palladium dichloride (PdCl<sub>2</sub>) (P4<sub>2</sub>/m, #84) was studied in DFT-HSE06, where its computed electronic band gap equals 2.08 eV.
CaGeN<sub>2</sub> (I-42d, #122) was studied in HSEsol, where its computed minimum direct energy gap equals 4.17 eV, its crystal density equals 4.56 g/cc and its energy relative to competing phases equals -135 meV per atom.
Mn<sub>2</sub>Be<sub>17</sub> (C2/m, #12) was studied in DFT-r2SCAN, where its ΔH<sub>f</sub> equals -0.06 eV atom⁻¹.
CaSi2 (I41/amd) was studied in DFT-PBE, where its crystal density equals 2.57 g/cc, its atomization energy per atom equals 4.04 eV atom⁻¹ and its density of states at the Fermi energy equals 0.28 per eV per atom. When it is measured, the density is 2.58 g/cm³ (α-ThSi2 type, high-pressure high-temperature synthesised form, X-ray diffraction).